Computed values

compound; symmetry; case; method; result
AlInAuAgS2Se2; C2; -; MACE-MPA-0+D3(BJ) (machine-learned potential); largest normal-mode wavenumber at the simulation cell's Brillouin-zone center 388.9 cm^-1
barium zirconium tin oxide Ba2ZrSnO6; Fm-3m; -; optB86b-vdW; largest normal-mode wavenumber at the simulation cell's Brillouin-zone center 763.5 cm^-1
Au2Rb4HCl; P2/m; -; HSE06; largest normal-mode wavenumber at the simulation cell's Brillouin-zone center 426.2 cm^-1
ordered Si0.25Ge0.75; Imm2; -; PET-MAD-S 1.6 (machine-learned potential); "largest normal-mode wavenumber at the simulation cell's Brillouin-zone center 387.6 cm^-1; enthalpy of mixing ΔH_mix with respect to pure P63/mmc silicon and P63/mmc germanium 1.512 meV/atom"
Hf2SrBa3SeS7; P1; -; r2SCAN; "largest normal-mode wavenumber at the simulation cell's Brillouin-zone center 386.1 cm^-1; energy relative to the composition-weighted average of Ba3SrHf2S8 and Ba3SrHf2Se8 in their C2 forms 8.619 meV/atom"
SnGeSi8C2; Cm; -; PET-OMAD-S (machine-learned potential); "largest normal-mode wavenumber at the simulation cell's Brillouin-zone center 720.1 cm^-1; energy relative to the composition-weighted average of GeSi4C and SnSi4C in their P3m1 forms 7.691 meV/atom"
Ca2LiNaAsP; Pmm2; SL with (m, n) = (1, 1); r2SCAN+D3(BJ); largest normal-mode wavenumber at the simulation cell's Brillouin-zone center 321.6 cm^-1
wurtzite zinc monoxide; -; -; r2SCAN; largest normal-mode wavenumber at the simulation cell's Brillouin-zone center 546.5 cm^-1
lanthanum nickel zinc boride La2NiZnB; P4/mmm; -; PET-OMat-S (machine-learned potential); largest normal-mode wavenumber at the simulation cell's Brillouin-zone center 713.0 cm^-1
intermetallic Mg3CdIn2Bi2; Fmmm; -; SevenNet-0 (machine-learned potential); largest normal-mode wavenumber at the simulation cell's Brillouin-zone center 149.6 cm^-1
GaTlCl3F3; P1; -; r2SCAN; "largest normal-mode wavenumber at the simulation cell's Brillouin-zone center 525.7 cm^-1; energy relative to the composition-weighted average of TlGaF6 and TlGaCl6 in their R-3 forms 32.73 meV/atom"
ZnCd5S4Te2; Cm; -; HSE06; largest normal-mode wavenumber at the simulation cell's Brillouin-zone center 294.0 cm^-1